GeSi2N4 [P21/m], neutral silicon-site vacancy (site 2 of 2), 28-atom supercell; DFT (PBE); total spin magnetic moment of the cell 3.994 μB; largest local spin magnetic moment μ_spin 0.349 μB
FeNiB2 [P21/m], (010)-oriented surface, t_film = 9.1 Å; DFT (PBEsol); WF 5.3 eV
SrAgCuSi [R3m], (11-20)-oriented surface, t_film = 8.4 Å; DFT (PBEsol) (remark: doubtful: it includes the strain energy of another functional's geometry); surface formation energy 1.1 J/m2
ordered Ba0.1Sr0.1Ca0.8 [P4/m], (110)-oriented surface, t_film = 18.6 Å; DFT (PBEsol); density of electronic states g(E) within roughly 0.2 eV on either side of the Fermi level 1.369 states/eV per atom